Simulation summary

| Compound | Case | Functional | Remark | Distance from the removed atom's site to the nearest ruthenium after ionic relaxation [Å] | Distance from the removed atom's site to the nearest oxygen after ionic relaxation [Å] | Distance from the removed atom's site to the nearest hafnium after ionic relaxation [Å] | Nearest Ru distance from the moved O, relaxed geometry [Å] |
|---|---|---|---|---|---|---|---|
| ferroelectric Pca2_1 HfO2(001) film sandwiched between Ru(0001) electrodes under short-circuit conditions | 8 cation planes thick, hcp Ru strained to fit the film, abrupt single-domain model, polarization counted from cubic fluorite, polarized from bottom to top, with one O moved from the film's outermost layer into the electrode at the top interface, one per 79 Å², neutral cell | r2SCAN+rVV10 | not checked against measurements; the electrode is strained by up to 6.4% | 2.24 | 2.05 | 1.97 | 1.90 |